DFT results

PBEsol predicts that ordered IrBiTe$_{0.25}$S$_{0.75}$ (#146) has a ΔH$_{f}$ of -0.25 eV atom⁻¹.

rev-vdW-DF2 gives Nb$_{10}$Pb$_{7}$ (#162) (remark: doubtful: it includes the strain energy of another functional's geometry) a ΔH$_{f}$ of 0.30 eV atom⁻¹.

PET-OMAD-S (machine-learned potential) gives ordered In$_{0.4}$Ga$_{0.6}$As$_{0.8}$Sb$_{0.2}$ (#119) a ΔH$_{f}$ of -0.20 eV atom⁻¹.

PBEsol predicts that Ca6Zn2N (Fm-3m) has a ΔH$_{f}$ of -0.34 eV atom⁻¹.

vdW-DF-cx predicts that NbPt (Pm-3m) (remark: doubtful: it includes the strain energy of another functional's geometry) has a ΔH$_{f}$ of -0.28 eV atom⁻¹.

LDA gives BeMn2Se2Te (P3m1) (remark: not the ground state; doubtful: it includes the strain energy of another functional's geometry) a ΔH$_{f}$ of -0.03 eV atom⁻¹.

r2SCAN gives Cu6Si2O7 (C2/m) a ΔH$_{f}$ of -1.33 eV atom⁻¹.

HSE06+D3(BJ) predicts that HfVPt$_{2}$Se$_{8}$ (#10) (ferromagnetic) (remark: doubtful: it includes the strain energy of another functional's geometry) has a ΔH$_{f}$ of -0.73 eV atom⁻¹.

r2SCAN predicts that Ti3GeSi5 (I4mm) has a ΔH$_{f}$ of -0.28 eV atom⁻¹.

MACE-MPA-0 (machine-learned potential) predicts that LiMgIr$_{8}$Zn$_{2}$Ga$_{4}$ (#139) has a ΔH$_{f}$ of -0.35 eV atom⁻¹.

r2SCAN gives Al$_{2}$NP (#31) a ΔH$_{f}$ of -0.92 eV atom⁻¹.

r2SCAN+rVV10 predicts that W$_{2}$Ag (#69) has a ΔH$_{f}$ of 0.47 eV atom⁻¹.